1. beta-WB, Ga on the B site (Ga_{B}), 1 of 14 replaced: PBEsol substitution energy 3.22 eV
2. MgSeO4 (Pnma), Au substituting for Mg, 1 in 8: r2SCAN substitution energy 7.70 eV